Simulation summary

A neutral Al monovacancy (VAl) (site 1 of 3) in ordered In₀.₂₅Al₀.₇₅P [R3m, #160] (cell size N_atoms = 32) was studied in r²SCAN (remark: doubtful: the moment doesn't fit the electron count, so bands are partly filled on this k-mesh), where its total spin moment ms of the cell equals 1.455 μB and its maximum local spin moment equals 0.285 μB.
Ca₃Mg₂Al [Cmmm, #65] was studied in TM, where its density of states within about 0.4 eV of the Fermi energy equals 0.719 states/eV per atom.
Within HSE, the ordered Rb₀.₈K₀.₂H (112̄0) surface [R3̄m, #166] (slab thickness = 6.2 Å) is found to have an extent of the slab's atomic coordinates along the surface normal of 4.101 Å and a minimum distance between any two atoms of 2.789 Å.
Within r2SCAN+rVV10+SOC, neutral antisite Ga on the Pt sublattice (GaPt) in Pt₃GaO₈ [R3̄m, #166] (24-site supercell, all Δμ = 0 relative to the elemental phases) is found to have an E_form of -2.33 eV.
the ordered In₀.₂Al₀.₈P (100) surface [I4̄, #82] (slab thickness = 4.4 Å) was studied in r2SCAN+D3(BJ)-ATM, where its conduction band minimum below the vacuum level equals 4.79 eV.
Within HSE, the Ta₅Ga₃ (101) surface [I4/mcm, #140] (slab thickness = 11.3 Å) is found to have a WF of 4.29 eV.
Within HSE, the Ca₂VIr₃ (101̄0) surface [P6₃/mmc, #194] (slab thickness = 4.7 Å) is found to have a WF of 2.93 eV.
Within vdW-DF-cx, PtNiZn3 [C2/c] (remark: doubtful: it includes the strain energy of another functional's geometry) is found to have an E_form of -0.39 eV per atom.